Computed values

monoclinic PdAsP [C2] by HSE06 -> calculated Eg^dir 1.17 eV
CsTiCuAs2 [I-4m2], no spin by r²SCAN -> ρ 5.10 g/cm3, cohesive energy 3.77 eV per atom